Simulation summary

rev-vdW-DF2 gives the band of the Ge-B stretch of BH2 bonded to two Ge (mixed with the skeletal bend at GeH bonded to B, Ge and two Si; the higher in wavenumber of 2 such; one mode per cell) at the reacting site after the step BH3(g) + H* → BH2* + H2(g) (at a surface Ge atom next to Ge) on H-covered Si(001)-2×1 (2.4 nm² cell) (remark: not checked against measurements; the product may have lower forms) an infrared intensity (per cell, field normal to the surface) of 0.3 km/mol.
r2SCAN+rVV10 gives the band of the bend of OH bonded to two Al (the 5th highest in wavenumber of 6 such; one mode per cell) on amorphous Al2O3 with 7.2 OH per nm² (1.1 nm² cell) (remark: not checked against measurements; one small patch, and a learned potential made the glass) an infrared intensity (per cell, field normal to the surface) of 0.0 km/mol.
r2SCAN+rVV10 gives the band of the symmetric Si-C stretch of CH3 bonded to Si (mixed with the Si-N stretch of N bonded to two C and Si; one mode per cell) at the reacting site after the step O-H* + SiMe2(NMe2)2 → O-SiMe2(NMe2)* + HNMe2 on hydroxylated (101) face of α-cristobalite SiO2 with 4.9 OH nm⁻² present as single silanols (1.6 nm² supercell) (remark: not checked against measurements; the product may have lower forms; less sure, as it couples to atoms that were held) an infrared intensity (per cell, field normal to the surface) of 1.1 km/mol.
rev-vdW-DF2 predicts that the band of the antisymmetric N-H stretch of hydrogen-bonded NH2 bonded to N (mixed with the N-H stretch of NH bonded to Mo and N; one mode per cell) at the reacting site after the step N-MoF5* + N2H4 → N-MoF4(NHNH2)* + HF (earlier: MoF6 binds at N-H and loses F as HF; one surface proton had also moved) on β-Si3N4(0001) with 6.0 NH2 and 6.0 NH per nm² (1.5 nm² cell) (remark: not checked against measurements; the product may have lower forms) has an infrared intensity (per cell, field normal to the surface) of 0.2 km/mol.